According to r2SCAN+rVV10, Sr2Sn(OH)8 [P2_1/c, #14] has a distance to the next valence band of 0.00 eV.
According to r2SCAN+U, CrO(PO4) [Cc] has an electron mass (at 7° from [101]) of 11 m_e, an electron mass (at 8° from [10−1]) of 31 m_e and an electron mass (along b) of 41 m_e.
According to DFT (r2SCAN), ordered Rb0.5K0.5ReO4 [C2/m, #12] has a distance to the next valence band of 0.00 eV.
At the DFT (r2SCAN) level, Sc2NiIrAl4 [Amm2, #38] (remark: metallic, and in good metals electrons carry most of the heat) shows a bulk over shear modulus of 1.91, a longitudinal sound speed of 5.99 km/s, a transverse sound speed of 3.33 km/s, a mean sound speed of 3.71 km/s, a Debye temperature of 434 K and a minimum lattice thermal conductivity of 1.1 W/(m K).
At the DFT (r2SCAN) level, MgCoIn4 [I4/mcm] shows an energy of formation of 0.01 eV per atom.
According to DFT (r2SCAN), BaSrIn2Sn2 [P63/mmc] has a states at the Fermi level of 0.29 per eV per atom.
At the r2SCAN+rVV10 shifted to the HSE06 gap level, AgSeO3 [P-1, #2] shows a calculated onset above band gap of 0.19 eV, an onset of direct absorption at 10 per μm of 2.02 eV and an efficiency of an ideal solar cell 0.5 μm thick by direct absorption of 19.9 %.
At the r2SCAN+U level, NaMgNpCl6 [P-31c, #163] shows a net moment of 0.44 μB per atom.
At the DFT (r2SCAN) level, Sr3Ag5In6 [Pmmn, #59] shows a plasma frequency of 3.71 eV, a rms Fermi velocity of 5.69 ×10⁵ m/s, a resistivity times mean free path of 21.8 ×10⁻¹⁶ Ω m², a lowest plasma frequency of 2.58 eV, a highest plasma frequency of 4.52 eV and a resistivity times mean free path along best axis of 14.9 ×10⁻¹⁶ Ω m².
At the r2SCAN+rVV10 level, bismuth tellurobromide (BiTeBr) [P6_3mc, #186] shows a mean Bader charge (Bi) of 0.99 e, a mean Bader charge (Te) of -0.40 e and a mean Bader charge (Br) of -0.59 e.
According to DFT (r2SCAN), TaAgAl2 [P4/mmm, #123] has an interband ε2 (0.5 eV) of 24, an interband ε2 (0.75 eV) of 21, an interband ε2 (1 eV) of 16, an interband ε2 (1.25 eV) of 14, an interband ε2 (1.5 eV) of 16 and an interband ε2 (2 eV) of 14.
At the DFT (r2SCAN) level, VNi12In3 [P4/mmm] shows a net moment of 0.11 μB per atom.